Simulation summary

crystal; functional; remark; common logarithm of the pseudo-unimolecular rate constant in s⁻¹ at 200 °C with the co-reactant at 100 Pa; common logarithm of the pseudo-unimolecular rate constant in s⁻¹ at 300 °C with the co-reactant at 100 Pa; common logarithm of the pseudo-unimolecular rate constant in s⁻¹ at 400 °C with the co-reactant at 100 Pa
gas-phase reaction InCp3 + H2O → InCp2(OH) + CpH; transition-state theory on r2SCAN-D4//PBE0-D3(BJ); "not checked against measurements; the saddle lies below the separated products; the barrier from the reactants' complex may be much higher"; 0.6; 0.7; 0.8